Computed values

1. lutetium zirconium oxide (Lu2ZrO5) in Cmcm, orthorhombic, Nb substituting for Zr: r2SCAN with HSE06 band edges (remark: further charges may be stable) number of unpaired electrons per defect of charge +1 0.00, number of unpaired electrons per defect of charge 0 1, number of unpaired electrons per defect of charge -1 2
2. chalcopyrite AgGaTe2, Si substituting for Ga, in the growth environment that most promotes this defect: r2SCAN+rVV10 with HSE06 band edges (remark: further charges may be stable) formation energy (E_F = E_g/2) 0.62 eV
3. InGeSe in R-3m, rhombohedral, I substituting for Se, in the growth environment that most promotes this defect: r2SCAN+rVV10 with HSE06 band edges formation energy (E_F = E_g/2) 0.73 eV
4. spinel CdSc2Se4, antisite Sc on the Cd sublattice, in the growth environment that most promotes this defect: r2SCAN+rVV10 with HSE06 band edges defect formation energy ΔH_D,q (q = +1, E_F = E_V) -0.56 eV, defect formation energy ΔH_D,q (q = 0, E_F = E_V) 0.78 eV
5. lutetium tungsten oxide (Lu2WO6) in P2/c, monoclinic, (10-1)-oriented surface, terminated by 2 O over W, from the bulk band edges: DFT-r2SCAN E_vac − E_CBM 4.33 eV
6. LaZnSbO in P4/nmm, C on Sb's site: r2SCAN with HSE06 band edges trap level E_t − E_v (0/−) 0.01 eV, trap depth E_c − E_t (0/−) 0.57 eV
7. Al2MoO6 in P42/mnm, Al on Mo's site: r2SCAN with HSE06 band edges (remark: further charges may be stable) trap level E_t − E_v (2−/3−) 1.56 eV, trap depth E_c − E_t (2−/3−) 0.65 eV
8. zirconium titanium fluoride (ZrTiF6) in R-3m, rhombohedral, (01-12)-oriented surface, terminated by F over ZrTiF4, from the bulk band edges: r2SCAN+U E_vac − E_CBM 2.85 eV
9. Zn2As2O7 in C2/c, N on O's site, site 8f at 0.13 0.5 0.77: r2SCAN with HSE06 band edges trap level E_t − E_v (0/−) 1.84 eV, trap depth E_c − E_t (0/−) 2.35 eV
10. TiGeO4 in P21/c, interstitial Ge: DFT-HSE06 trap level E_t − E_v (4+/3+) 2.96 eV, trap depth E_c − E_t (4+/3+) 0.26 eV, trap level E_t − E_v (3+/2+) 3.21 eV, trap depth E_c − E_t (3+/2+) 0.01 eV
11. strontium gallium oxide (Sr3Ga4O9) in P-1, triclinic, Mg substituting for Ga, 2i site at (0.39, 0.17, 0.8): r2SCAN with HSE06 band edges (remark: further charges may be stable) trap level E_t − E_v (0/−) 1.53 eV, trap depth E_c − E_t (0/−) 3.10 eV
12. barium magnesium uranium oxide (Ba2MgUO6) in Fm-3m, cubic, (110)-oriented surface, terminated by a half layer of O over Ba2MgUO2, from the bulk band edges: DFT-r2SCAN E_vac − E_CBM 3.94 eV
13. ZrSi2 in Cmcm, dilute Ba solute: DFT-r2SCAN (remark: it replaces Zr; with a chemical potential of -1.97 eV for the replaced atom) heat of solution with respect to the pure elemental solute 2.86 eV
14. magnesium aluminum titanium oxide (MgAl2TiO6) in R3, rhombohedral, Co substituting for Mg: DFT-HSE06 trap level E_t − E_v (2+/+) 0.67 eV, trap depth E_c − E_t (2+/+) 4.57 eV, trap level E_t − E_v (+/0) 1.79 eV, trap depth E_c − E_t (+/0) 3.45 eV, trap level E_t − E_v (0/−) 5.02 eV, trap depth E_c − E_t (0/−) 0.22 eV
15. calcium zinc antimonide (CaZn2Sb2) in P-3m1, trigonal, vacancy on the Zn sublattice: DFT-HSE06 trap level E_t − E_v (0/−) 0.00 eV, trap depth E_c − E_t (0/−) 0.50 eV, trap level E_t − E_v (−/2−) 0.04 eV, trap depth E_c − E_t (−/2−) 0.47 eV
16. (10-1)-oriented double perovskite Sr2NdSbO6 surface, terminated by O over O and O: DFT-r2SCAN outward shift δz of outer O atoms with respect to mid-slab -0.38 Å